Computed values

[r2SCAN with independent particles and r2SCAN's gap, at long wavelengths] MgNiP2 (space group P21/c): zero-frequency birefringence at the independent-particle level = 1.933, zero-frequency IPA refractive index n(0) = 4.46
[r2SCAN+rVV10 with independent particles and HSE06's gap, at long wavelengths] Sn4CaLi4Te7 (space group P21/m): zero-frequency birefringence at the independent-particle level = 0.257, zero-frequency IPA refractive index n(0) = 4.24
[r2SCAN+rVV10 with independent particles and HSE06's gap, at long wavelengths] ZnMg2BN3 (space group P-6m2): zero-frequency birefringence at the independent-particle level = 0.062, zero-frequency IPA refractive index n(0) = 2.03
[r2SCAN+rVV10 with independent particles and HSE06's gap, at long wavelengths] TaCuRb2S4 (space group Fddd): zero-frequency birefringence at the independent-particle level = 0.191, zero-frequency IPA refractive index n(0) = 2.14
[r2SCAN+rVV10 with independent particles and HSE06's gap, at long wavelengths] α-Cs3Sb2Cl9 (space group P-3m1): zero-frequency birefringence at the independent-particle level = 0.001, zero-frequency IPA refractive index n(0) = 1.99
[r2SCAN+rVV10 with independent particles and HSE06's gap, at long wavelengths] CsTaS3 (space group P63mc): zero-frequency birefringence at the independent-particle level = 0.214, zero-frequency IPA refractive index n(0) = 2.53
[r2SCAN+rVV10 with independent particles and HSE06's gap, at long wavelengths] SnKBr3 (space group Cmcm): zero-frequency birefringence at the independent-particle level = 0.093, zero-frequency IPA refractive index n(0) = 2.12
[r2SCAN with independent particles and G0W0's gap, at long wavelengths] ScAsP4 (space group P21/m): zero-frequency birefringence at the independent-particle level = 0.238, zero-frequency IPA refractive index n(0) = 3.76
[r2SCAN with independent particles and HSE06's gap, at long wavelengths] Sr2ZrTeO6 (space group R-3): zero-frequency birefringence at the independent-particle level = 0.023, zero-frequency IPA refractive index n(0) = 2.25
[r2SCAN+rVV10 with independent particles and HSE06's gap, at long wavelengths] ScCl3 (space group R-3): zero-frequency birefringence at the independent-particle level = 0.038, zero-frequency IPA refractive index n(0) = 1.84
[r2SCAN+rVV10 with independent particles and HSE06's gap, at long wavelengths] ZrHg3Se2Cl6 (space group P21/c): zero-frequency birefringence at the independent-particle level = 0.109, zero-frequency IPA refractive index n(0) = 2.20
[r2SCAN with independent particles and HSE06's gap, at long wavelengths] Hg2W2O7 (space group P-1): zero-frequency birefringence at the independent-particle level = 0.242, zero-frequency IPA refractive index n(0) = 2.20
[r2SCAN+rVV10 with independent particles and G0W0's gap, at long wavelengths] SnNaTeI (space group Pmm2): zero-frequency birefringence at the independent-particle level = 1.020, zero-frequency IPA refractive index n(0) = 3.99
[r2SCAN+rVV10 with independent particles and HSE06's gap, at long wavelengths] BaS3 (space group P-421m): zero-frequency birefringence at the independent-particle level = 0.138, zero-frequency IPA refractive index n(0) = 2.39
[r2SCAN with independent particles and r2SCAN's gap, at long wavelengths] MgAg2GeS4 (space group I-4): zero-frequency birefringence at the independent-particle level = 0.043, zero-frequency IPA refractive index n(0) = 2.48
[r2SCAN+rVV10 with independent particles and r2SCAN+rVV10's gap, at long wavelengths] MgIn2SnP4 (space group P-42m): zero-frequency birefringence at the independent-particle level = 0.006, zero-frequency IPA refractive index n(0) = 3.07
[r2SCAN with independent particles and HSE06's gap, at long wavelengths] SnWO3F2 (space group P1): zero-frequency birefringence at the independent-particle level = 0.096, zero-frequency IPA refractive index n(0) = 2.04
[r2SCAN+rVV10 with independent particles and HSE06's gap, at long wavelengths] TeBr2Cl2 (space group I-42m): zero-frequency birefringence at the independent-particle level = 0.134, zero-frequency IPA refractive index n(0) = 2.21
[r2SCAN with independent particles and HSE06's gap, at long wavelengths] rutile SnO2 (space group P42/mnm): zero-frequency birefringence at the independent-particle level = 0.079, zero-frequency IPA refractive index n(0) = 1.94 [expt.: size of the birefringence 0.1 (cassiterite, single crystal, at 589 nm, natural mineral), refractive index 2.1]
[r2SCAN+rVV10 with independent particles and HSE06's gap, at long wavelengths] rock-salt BaS (space group Fm-3m): zero-frequency birefringence at the independent-particle level = 0.000, zero-frequency IPA refractive index n(0) = 2.10 [expt.: refractive index 2.155 (B1, rock salt, at 589 nm)]
[r2SCAN+rVV10 with independent particles and HSE06's gap, at long wavelengths] CdKP (space group P4/nmm): zero-frequency birefringence at the independent-particle level = 0.166, zero-frequency IPA refractive index n(0) = 2.80
[r2SCAN with independent particles and HSE06's gap, at long wavelengths] NbTiSbO6 (space group C2): zero-frequency birefringence at the independent-particle level = 0.085, zero-frequency IPA refractive index n(0) = 2.36
[r2SCAN+rVV10 with independent particles and HSE06's gap, at long wavelengths] InAuBa2O5 (space group P4/mmm): zero-frequency birefringence at the independent-particle level = 0.234, zero-frequency IPA refractive index n(0) = 2.17
[r2SCAN+rVV10 with independent particles and G0W0's gap, at long wavelengths] AlOBr (space group Pmmn): zero-frequency birefringence at the independent-particle level = 0.151, zero-frequency IPA refractive index n(0) = 1.78